*MoO((CH<sub>3</sub>)<sub>3</sub>CN) → *Mo((CH<sub>3</sub>)<sub>3</sub>CN) + *O step on molybdenum (321) by rev-vdW-DF2 => Mo-O distance in the transition state (breaking bond) 2.42 Å, magnitude of the transition state's imaginary frequency (rigid slab) 72 cm-1, net Bader charge on the adsorbate in the transition state -1.44 e, zero-point correction to the forward barrier 0.00 eV
*MoO(OH) → *MoO + *OH on the Si-terminated (112) facet of tetragonal-phase MoSi<sub>2</sub> by rev-vdW-DF2 => Mo-O distance in the transition state (breaking bond) 2.75 Å, magnitude of the transition state's imaginary frequency (rigid slab) 104 cm-1, net Bader charge on the adsorbate in the transition state -1.62 e, zero-point correction to the forward barrier 0.01 eV